Computed values

1. Ru2Ni (space group Cmcm): r²SCAN Debye temperature from elastic constants 506.8 K
2. TiRh2Al5 (space group P2/m): GGA-PBEsol Debye temperature from elastic constants 447.5 K
3. BaZnPbGa2 (space group Imm2): GGA-PBEsol Debye temperature from elastic constants 206.1 K
4. AgCu2Sn4 (space group C2/m), using the NiCu2Sn4 cell parameters: r²SCAN Debye temperature from elastic constants 227.9 K
5. Ta4IrZn3 (space group Pmmm): HSE Debye temperature from elastic constants 309.9 K
6. TaC (space group P63/mmc), started as wurtzite: PET-MAD-S 1.6 (machine-learned potential) Debye temperature from elastic constants 418.4 K; vs measured: TaC (Fm-3m): Debye temperature 573 K (from elastic constants, per gram-atom basis, average or preferred value)
7. Nb4Ru5Cu (space group C2/m): r²SCAN Debye temperature from elastic constants 387.0 K
8. KTl3I4 (space group Cmmm): r²SCAN Debye temperature from elastic constants 101.4 K
9. PbSrPBr (space group R3m): N12 Debye temperature from elastic constants 160.6 K
10. PtSi2 (space group Pnnm), using the PtGe2 cell parameters: r²SCAN Debye temperature from elastic constants 356.8 K
11. Sr2PdAg (space group Fm-3m): MACE-MPA-0 (machine-learned potential) Debye temperature from elastic constants 171.9 K
12. Cs2PtSb2 (space group Cmcm): r²SCAN Debye temperature from elastic constants 101.5 K
13. MgCd (space group P4/mmm): MACE-MPA-0 (machine-learned potential) Debye temperature from elastic constants 177.1 K
14. RhPt5 (space group Cmmm): GGA-PBEsol Debye temperature from elastic constants 281.7 K
15. Li4FeN2 (space group Immm): GGA-PBEsol Debye temperature from elastic constants 522.3 K
16. ordered Si0.5Sn0.5 (space group Pnnm): SevenNet-0 (machine-learned potential) Debye temperature from elastic constants 215.8 K
17. Ir6Cu3AlIn2 (space group C2/m): r²SCAN Debye temperature from elastic constants 280.4 K
18. La2LuSn2 (space group Immm), using the La2ScSn2 cell parameters: HSE Debye temperature from elastic constants 253.3 K
19. Cu2HgGeSeS2Te (space group Cm): r²SCAN Debye temperature from elastic constants 234.2 K
20. Cs2CaClI3 (space group Immm): r²SCAN Debye temperature from elastic constants 120.5 K
21. BeCd6Te7 (space group R3): r²SCAN Debye temperature from elastic constants 177.8 K
22. La4ZnAg5 (space group Amm2): r²SCAN Debye temperature from elastic constants 164.7 K
23. BaPbPCl (space group R3m): GGA-PBEsol Debye temperature from elastic constants 164.3 K
24. AuRhO2 (space group P63/mmc): N12 Debye temperature from elastic constants 320.1 K